DFT results

| Compound | Symmetry | Case | Method | Result |
|---|---|---|---|---|
| rhombohedral silver molybdenum bromide Ag2MoBr6 | R-3 | - | HSE06 | calculated direct gap E_g^dir 0.40 eV |
| tetragonal Ba4MgC4N8F2 | I-4 | - | HSE06 | volume 17.9 Å³/atom |
| triclinic SrMo2O11Se2 | P-1 | - | HSE06 | calculated energy band gap 3.69 eV |
| hexagonal erbium tantalum oxide ErTa7O19 | P-6c2 | - | r²SCAN (on a learned potential's structures, which DFT didn't relax again where its forces were small, with any size correction from that potential's own relaxations) | hydrogen interstitial migration energy along the most favorable pathway 0.459 eV |
| YSc4Zr | Amm2 | - | PBEsol | volume 24.5 Å³/atom |
| tetragonal iron aluminum germanide FeAlGe | I4mm | - | r2SCAN | maximum magnetic moment on an individual atom 1.56 μ_B; μ_0M 0.00 T; magnitude of the spin polarisation P at the Fermi energy 0.00 %; FM stabilisation energy against the most favourable competing order -16 meV per magnetic atom |
| scheelite-type MoBaO4 | - | neutral Mo vacancy, in the molybdenum-rich limit | r2SCAN | formation energy E_f 12.41 eV |
| monoclinic Al3SiCN3 | Pm | start: r²SCAN, carriers: electrons | G0W0@r²SCAN | G₀W₀ conduction-band effective mass in the light-mass direction 0.37 m_e; G₀W₀ conduction-band effective mass in the heavy-mass direction 0.51 m_e; assured G0W0 electron DOS effective mass 0.65 m_e; n-type Fermi surface complexity factor N_v*K* from G0W0 2; assured G₀W₀ conduction-band complexity factor 2 |
| columbite-type Ta2CdO6 | - | - | HSE06 | calculated energy band gap 5.67 eV |
| rhombohedral calcium lead telluride CaPbTe2 | R-3m | (10-14) surface | r2SCAN | adsorption energy of the undissociated H2 molecule with the r²SCAN meta-GGA -0.10 eV |
| tetragonal ZrHf2GeO8 | I-42m | - | r2SCAN | volume 10.9 Å³/atom |
| Li5RhZn2 | R-3m | - | r2SCAN | magnetic moment per atom 0.00 μB per atom |